Calculated properties

| Crystal | System | Method | Remark | Mean adsorption energy per adsorbate (negative if bound) (2.6 per nm²) [eV] |
|---|---|---|---|---|
| chd (1,3-cyclohexadiene) adsorbed on Rh(100) | 1.16 nm² cell, chd: 1,3-cyclohexadiene | RPBE//rev-vdW-DF2 | not checked against measurements; lies above a mixture of thinner and denser layers in rev-vdW-DF2 | -0.27 |